Simulation summary

Within PBE, the B_i (q = 0) defect in α-B2O3 (periodic cell with 45 atoms) is found to have a calculated widest gap near the Fermi level of 1.769 eV and a calculated gap between filled and empty levels of 1.059 eV. In the lab, undoped B2O3 (α, hexagonal, P3121) shows a band gap of 9.0 eV.
Within PBEsol, the Al_Si defect in willemite-II Si3N4 (4.17% Al substitution) is found to have a calculated widest gap near the Fermi level of 3.901 eV and a calculated gap between filled and empty levels of 0.000 eV. In experiments on undoped Si3N4 (amorphous), the band gap is 5.0 eV (stoichiometric).
Within r²SCAN+rVV10, the Sn_Hf defect in HfO2 (P42/nmc) (+0.75% biaxial strain in the (001) plane, 1/8 doping) is found to have a calculated widest gap near the Fermi level of 4.371 eV and a calculated gap between filled and empty levels of 4.371 eV. Experiment gives undoped HfO2 (monoclinic, P21/c) a band gap of 5.7 eV.
Within HSE06, the Hg_Al defect in AlAs (sublattice concentration 1/27) (remark: doubtful: the step to a band edge, which was taken from another method's bands, may not hold here) is found to have a calculated widest gap near the Fermi level of 1.862 eV and a calculated gap between filled and empty levels of 0.026 eV. In experiments on undoped AlAs (F-43m), the band gap is 2.16 eV (approximate).